Computed values

Compound  Space group  System  Method  Remark  Result
diamond cubic Si  Fd-3m, #227  tellurium–carbon complex (TeSi–CSi), energetically preferred configuration in each charge state  HSE06  -  change in formation energy at a hydrostatic volume change of -1.5% (charge +1, Fermi level at the valence band top) -57 meV; change in formation energy at a hydrostatic volume change of +1.5% (charge +1, Fermi level at the valence band top) 52 meV; change in formation energy at -2% biaxial strain in the (001) plane in the most favourable orientation (charge +1, Fermi level at the valence band top) -23 meV; change in formation energy at +2% biaxial strain in the (001) plane in the most favourable orientation (charge +1, Fermi level at the valence band top) 235 meV; change in formation energy at -1% strain under uniaxial stress along [110] in the most favourable orientation (charge +1, Fermi level at the valence band top) -5 meV; change in formation energy at +1% strain under uniaxial stress along [110] in the most favourable orientation (charge +1, Fermi level at the valence band top) 0 meV
near-interface Ga vacancy in a pseudomorphic In0.5Ga0.5As/InP(001) heterostructure  -  5.2 Å deep in In0.5Ga0.5As, measured from interface 1, 4-fold coordinated by As  HSE06  one site in one model; one charge is only metastable; the defect moves or rebonds away from this site; a broken-symmetry spin state; this method missed its lab check  transition level above valence band of In0.5Ga0.5As (0/-1) 0.54 eV; transition level below conduction band of In0.5Ga0.5As (0/-1) -0.02 eV; transition level above valence band of InP (0/-1) 1.00 eV; transition level below conduction band of InP (0/-1) 0.32 eV
clean (110) facet of NiAl  -  ordered monolayer of the carboxylic acid C13H10O2 (R-COOH → RCOO* + ½ H2, R = biphenyl-4-yl), areal density 3.46 nm⁻², 2-molecule supercell  rev-vdW-DF2  this kind of calculation missed its lab check; such changes were mostly too negative  change in work function on coating -1.76 eV
the aqueous reaction H2O2 + Sn(OH)3(OSnF3) → SnF3(OOH) + Sn(OH)4  -  undissociated molecules at 1 mol/L in pure water, no explicit solvent  r2SCAN-D4/SMD//B3LYP-D4  checked against only a few measurements  Gibbs energy of reaction at 25 °C 17.4 kJ/mol
GaN(10-10) whose top Ga and N atoms carry one OH and one H respectively, after F has displaced 1.0 OH per nm²  -  A = 0.99 nm² per surface cell  rev-vdW-DF2//r2SCAN+rVV10  -  shift of the vacuum level from the unmodified surface (against the potential deep in the slab) 0.22 eV
bare hexagonal La2O3(0001)  -  C atom (bonded to 3 H and C; one of 2 alike) of intact adsorbed acetylacetone (enol), coverage 0.83 per nm²  HSE06 ΔSCF on r2SCAN+rVV10 geometries  its lab check passed, but had no case like this; at best metastable, as a reacted form is lower; a little less sure, as it converged slowly  core-level C 1s binding energy (from the vacuum level of the adsorbate-free surface, calibrated to one measured line) 289.51 eV
In on W's site in amorphous Ni55W45  -  mean over sites  r2SCAN  this method missed its lab check; a learned potential made the glass; some hops end in hardly any well; only 1 site gave a value; sites were chosen for an easy hop of the host's atom  activation energy of the vacancy hop relative to W's own (barrier difference less binding) -1.48 eV
bare NiSi(010), in the setting Pnma, whose b is the shortest axis  -  surface Ni atom (bonded to 6 Si, and to Ru of the adsorbate; 1.3 Å below the adsorbate-free surface's top heavy atom) beside intact adsorbed Ru(EtCp)2, coverage 0.44 per nm²  RPBE ΔSCF on r2SCAN+rVV10 geometries  its lab check passed, but had no case like this; the thin slab distorts; the surface is metastable, as it has a lower form; partly dissociated, with a bond stretched by over 18%; its calibration, in a metal, may not carry over  core-level Ni 2p3/2 binding energy (from the Fermi level, calibrated to one measured line) 853.34 eV
reaction 13/2 [Al(N(CH3)2)3]2(g) + 12 Ti(CH3)Cl3(g) → Ti3Al(s) + 12 Al(N(CH3)2)2(CH3)(g) + 9 TiCl4(g) + 15 CH3NCH2(g) + 15/2 H2(g)  -  -  ωB97M-V with measured sublimation enthalpies and rev-vdW-DF2's formation energy of the solid  this method missed its lab check  reaction enthalpy at 298 K 32.06 eV
alpha-Al2O3  -  vacancy–gallium complex (VO–GaAl), spin state with total moment 0 μB for defect charge +2 and 1 μB for defect charge +1, metastable form of the defect at charge +2  HSE06  one charge is never the lowest (negative U); such energies were too low in their lab check  vertical emission energy if radiative (electron capture at charge +2) 3.34 eV; vertical photoionization energy (electron release from charge +1) 6.51 eV; vertical emission energy if radiative (hole capture at charge +1) 1.61 eV; vertical photoionization energy (hole release from charge +2) 4.77 eV
an O vacancy with added 2 F near the interface of amorphous HfO2 on amorphous In2O3  -  2.4 Å into the amorphous In2O3 from interface 1  r2SCAN  one site in one model; a lower structure may be missing; not checked against measurements  binding energy (positive if bound) relative to 2 separate atoms of interstitial F 5.8 Å into the amorphous In2O3 (Fermi level at the VBM of amorphous In2O3) 1.63 eV
4H-SiC  P63mc  N on C's site next to O on C's site, on the hexagonal site of C and the hexagonal site of C, net spin 0 μB at charge +3 and 1 μB at charge +2  HISS  the pair isn't bound at some charges; one vibration describes it poorly; such values missed their lab check  Huang Rhys factor (charge +3, from the geometry of charge +2) 25; effective phonon energy (charge +3, along the +3/+2 configuration coordinate) 50 meV; Huang Rhys factor (charge +2, from the geometry of charge +3) 11; effective phonon energy (charge +2, along the +3/+2 configuration coordinate) 49 meV; emission width at 0 K (hole capture at charge +2) 0.41 eV
rock-salt MgO  -  nickel dopant on a magnesium site (NiMg), charge -1, spin 1/2, about D2h symmetry, nucleus: O with 5 Mg at 2.05 to 2.09 Å and 1 Ni at 2.15 Å, 2.15 Å from the atom with the most spin, mean of 2 alike  r2SCAN on HSE06 geometries  in a test radical the isotropic part was over 25% off the all-electron value  isotropic ¹⁷O hyperfine coupling a -29.1 MHz; axial ¹⁷O hyperfine coupling b (A∥ = a + 2b) -4.99 MHz
near-interface Si_Al in an a-Al2O3/a-SiO2 stack  -  a-Al2O3 side, 1.7 Å from interface 2, site with 4 O nearest neighbors  TASK  one site in one model; a metastable level in HSE06; includes a wider rearrangement of the stack; not converged with the cell's size; an unsure charge correction; the same calculation in HSE06 missed its lab check  transition level above valence band of amorphous Al2O3 (0/-1) 2.70 eV
NH3(a) → NH2(a) + H(a) on the Rh(111) surface with a preadsorbed fluorine density of 11.9 atoms/nm²  -  lateral cell area: 1.01 nm²  optB88-vdW//rev-vdW-DF2  not checked against measurements; the layer rearranges into a higher form than its reference, and a lower one may exist  reaction energy (each species adsorbed separately) 2.30 eV
a-InGaZnO (In:Ga:Zn = 1:3:2)  -  In atom (with a share of the trapped electrons; neighbours O at 2.07, 2.13 and 2.18 Å; nearest metal Zn at 2.80 Å; 1.58 Å from the defect) at an O vacancy (charge 0; the missing O was bonded to 1 In, 2 Ga and 1 Zn; nearest metals In at 1.6 Å, Ga at 2.0 Å, Zn at 2.1 Å, Ga at 2.2 Å and Zn at 3.6 Å)  HSE06 on r2SCAN geometries  such values missed their lab check, which had only other elements; a learned potential made the glass  quadrupole coupling C_Q of ¹¹⁵In -294 MHz; field-gradient asymmetry η 0.54